Simulation summary

Crystal, System, Method, IP [eV]
CuPt-type In₀.₅Al₀.₅P, "(112̄0) face, film thickness 10.1 Å", HSE06@PBE, 5.86